At the MS-B86bl level, Ni₂CuIn [Pmmm] shows a DOS near E_F (about ±0.2 eV) of 0.458 states/eV per atom, a Fermi velocity averaged over the Fermi surface of 4.735 10⁵ m/s and an E − E(I4/mmm) of 51.25 meV/atom.
At the DFT-LDA level, NiBi₂ [C2/m] (under 0.5 GPa) shows a DOS near E_F (about ±0.2 eV) of 0.472 states/eV per atom.
According to WC, RuPt [P4/nmm] has a DOS near E_F (about ±0.2 eV) of 0.871 states/eV per atom and a Fermi velocity averaged over the Fermi surface of 5.311 10⁵ m/s.
At the HISS+SOC level, Cu7Ge [Fm-3m] (+0.75% shear strain between [110] and [001]) shows a DOS near E_F (about ±0.2 eV) of 0.220 states/eV per atom, an E_strain of 0.180 meV/atom and a σ_shear of 0.633 GPa.
According to r2SCAN meta-GGA, ZnSb₂ [Immm] has a DOS near E_F (about ±0.2 eV) of 0.509 states/eV per atom.
At the r2SCAN meta-GGA level, AgB [R-3m] shows a DOS near E_F (about ±0.2 eV) of 0.251 states/eV per atom.
At the HSE06+D3(BJ) level, FeS [P4/nmm] (-2% uniaxial strain along [100]) shows a DOS near E_F (about ±0.2 eV) of 0.274 states/eV per atom, a Fermi velocity averaged over the Fermi surface of 4.933 10⁵ m/s, an E_strain of 1.207 meV/atom and an applied uniaxial stress (σ > 0 for tension) of -0.708 GPa.
According to WC, ordered Mo₀.₅W₀.₅V₂ [F4̄3m] has a DOS near E_F (about ±0.2 eV) of 0.583 states/eV per atom.